First-principles data

According to r2SCAN+rVV10, Hf(CN2)2 (010) (No. 60) has an ionization energy of 6.82 eV.

At the r²SCAN level, Sc2O2S (10-10) (No. 194) shows an ionization energy of 5.99 eV.

At the r²SCAN level, alpha-Mg3Bi2 (0001) (No. 164) shows an ionization energy of 4.01 eV.

According to r²SCAN, SrZrF6 (110) (No. 67) has an ionization energy of 8.96 eV.

According to r2SCAN+rVV10, Na2NbI6 (0001) (No. 148) has an ionization energy of 5.69 eV.

At the r2SCAN+rVV10 level, ordered Ga0.5Al0.5As0.5P0.5 (11-20) (No. 160) shows an ionization energy of 5.57 eV.

At the r2SCAN+U+rVV10 level, dittmarite-type KMnPO4·H2O (010) shows an ionization energy of 3.81 eV.

At the r2SCAN+D4 level, Bi2AsS2 (001) (No. 2) shows an ionization energy of 5.97 eV.

At the r2SCAN+rVV10 level, CaSc2Te4 (111) (No. 10) shows an ionization energy of 5.11 eV.

According to r²SCAN, Ca2CeO4 (010) (No. 55) has an ionization energy of 4.76 eV.

According to r2SCAN+rVV10, Mg2VN3 (100) (No. 36) has an ionization energy of 4.37 eV.

According to r²SCAN, CsLi2P (001) (No. 59) has an ionization energy of 1.33 eV.

According to r2SCAN+rVV10, the (100) surface of CaIn2S4 (Pnma) has an ionization energy of 5.30 eV.

At the r²SCAN level, 3R-AgScO2 (01-12) shows an ionization energy of 5.43 eV.

At the r2SCAN+rVV10 level, Ca4CoO6 (11-20) (No. 167) shows an ionization energy of 3.86 eV.

According to r2SCAN+rVV10, K2NiF4-type Ba2ZrO4 (001) has an ionization energy of 3.97 eV.

At the r2SCAN+rVV10 level, the (110) surface of cubic BAs (F-43m) shows an ionization energy of 5.30 eV.

At the r2SCAN+rVV10 level, scheelite SrWO4 (001) (No. 88) shows an ionization energy of 7.49 eV.

At the r²SCAN level, the (001) surface of CsCuSe4 (P212121) shows an ionization energy of 3.88 eV.

According to r²SCAN, IrPTe (001) (No. 61) has an ionization energy of 5.09 eV.

According to r²SCAN, NaGe2N3 (110) (No. 36) has an ionization energy of 4.81 eV.

At the r²SCAN level, Sr2MgWO6 (11-3) (No. 14) shows an ionization energy of 6.02 eV.

At the r²SCAN level, Cs2LiVO4 (010) (No. 36) shows an ionization energy of 4.20 eV.

At the r²SCAN level, YAlTeO6 (10-12) (No. 163) shows an ionization energy of 6.61 eV.

At the r2SCAN+U level, NaCu(SO4)F (100) (No. 15) shows an ionization energy of 7.74 eV.

According to r2SCAN+rVV10, the (0001) surface of MgZrO3 (R-3) has an ionization energy of 6.12 eV.

At the r²SCAN level, orthorhombic perovskite BiInO3 (110) (No. 33) shows an ionization energy of 5.64 eV.

At the r2SCAN+rVV10 level, ErAsSe (100) (No. 62) (remark: 4f levels left out) shows an ionization energy of 5.86 eV.

According to r2SCAN+rVV10, Al2S3 (0001) (No. 166) has an ionization energy of 7.19 eV.

At the r²SCAN level, NaCuO2 (10-1) (No. 12) shows an ionization energy of 5.58 eV.

According to r²SCAN, olivine-type LiScSiO4 (010) has an ionization energy of 6.75 eV.

According to r²SCAN, GaMo4Se4S4 (100) (No. 216) has an ionization energy of 5.34 eV.